PBE0-D3(BJ) run on gaseous Ti(NMe2)3 finished: dipole moment = 0.00 D, HOMO energy = -4.65 eV, computed HOMO-LUMO gap = 4.00 eV, zero-point energy = 640.9 kJ/mol, standard entropy at 298 K = 517 J/(mol K), harmonic wavenumber of the strongest infrared band = 2966 cm-1
scalar-relativistic r²SCAN run on Mg + Zn system (two neutral atoms in free space), lowest state found, a positive value means Zn is the positive end of the dipole finished: dipole moment (1.1 Å apart) = -0.42 D, dipole moment (1.2 Å apart) = -0.41 D, dipole moment (1.3 Å apart) = -0.42 D, dipole moment (1.4 Å apart) = -0.44 D, dipole moment (1.5 Å apart) = -0.47 D, dipole moment (1.6 Å apart) = -0.51 D